the reaction CH2CHCH* + O* → CH2CHC* + OH* on Ru(0001) | rev-vdW-DF2 | C-H distance in the transition state (breaking bond) 1.50 Å | H-O distance in the transition state (forming bond) 1.26 Å | magnitude of the transition state's imaginary frequency (rigid slab) 1582 cm-1 | net Bader charge on the adsorbate in the transition state -1.25 e | zero-point correction to the forward barrier -0.12 eV